Calculated properties

Within PET-OMAD-S (machine-learned potential), intermetallic CaSn2Bi2 [R-3m] (biaxial ε_∥ = -3%, (10-10) plane) is found to have a volume of 30.5 Å³/atom. Within r2SCAN+rVV10, intermetallic MnFe3In4 [P4/mmm] (remark: doubtful: it relaxed to a cell whose proportions differ from the given one's by over 8%) is found to have a longitudinal speed of sound in a polycrystal of 4.329 km/s, a transverse speed of sound in a polycrystal of 2.372 km/s and an elastic Debye temperature of 306.5 K. Within SevenNet-0 (machine-learned potential), intermetallic MnNi5Zn6 [Immm] is found to have a bulk modulus of 134 GPa. SbNiF6 [R-3] (at 3 GPa) was studied in HSE06 hybrid DFT, where its largest spin moment on one atom equals 1.739 μB. Sr2UPbO6 [Fm-3m] was studied in HSE06 hybrid DFT (remark: doubtful: it includes the strain energy of another functional's geometry), where its energy of formation equals -2.61 eV/atom. RbYbO2 [R-3m] was studied in SCAN+rVV10 (remark: 4f levels left out), where its calculated band gap equals 4.08 eV. Within DFT (PBEsol), Sc3InAl2N6 [Amm2] (remark: doubtful) is found to have a mean electron mass of 0.30 m_e. Within DFT-LDA, RbLiCoSe2 (rubidium lithium cobalt selenide) [I-4m2] (remark: not the ground state) is found to have a net moment of 0.50 μB/atom. ZrSeHBr [R3m] was studied in G0W0+BSE, where its binding energy of the lowest direct exciton equals 0.287 eV, its energy of the lowest bright exciton equals 2.901 eV and its refractive index at 589 nm with excitons equals 2.985. LiLaNiSi (lithium lanthanum nickel silicide) [F-43m] was studied in DFT (PBEsol), where its volume equals 16.5 Å³/atom. Within HSE06 hybrid DFT, NaGdO2 (sodium gadolinium oxide) [R-3m] is found to have a net moment of 1.75 μB/atom. ZnCdSn4O6 [Pm] (at 5 GPa) was studied in HSE06 hybrid DFT, where its calculated smallest direct gap equals 1.771 eV.